DFT results

According to r2SCAN, NbTi4Mo (P3m1) has a density of electronic states g(E) within roughly 0.2 eV on either side of the Fermi level of 1.370 states/eV per atom, an orientationally averaged unscreened plasma frequency of 3.233 eV, an intraband plasma frequency ωp (E ∥ ab) of 3.253 eV, a c-axis Drude plasma frequency of 3.193 eV, a product of resistivity and electron mean free path, averaged over directions of 12.81 10⁻¹⁶ Ω m² and a ρ0λ within the basal plane of 12.51 10⁻¹⁶ Ω m².
At the SCAN level, TiAl5 (Amm2) shows a density of electronic states g(E) within roughly 0.2 eV on either side of the Fermi level of 0.528 states/eV per atom.
At the PBEsol level, SrLa (P4/nmm) (on the lattice of CaLa) shows a density of electronic states g(E) within roughly 0.2 eV on either side of the Fermi level of 1.172 states/eV per atom, an orientationally averaged unscreened plasma frequency of 3.006 eV, an intraband plasma frequency ωp (E ∥ ab) of 3.515 eV, a c-axis Drude plasma frequency of 1.548 eV, a product of resistivity and electron mean free path, averaged over directions of 18.34 10⁻¹⁶ Ω m² and a ρ0λ within the basal plane of 13.67 10⁻¹⁶ Ω m².
At the WC level, MgVGe (P4/nmm) (at 2 GPa) shows a density of electronic states g(E) within roughly 0.2 eV on either side of the Fermi level of 0.535 states/eV per atom.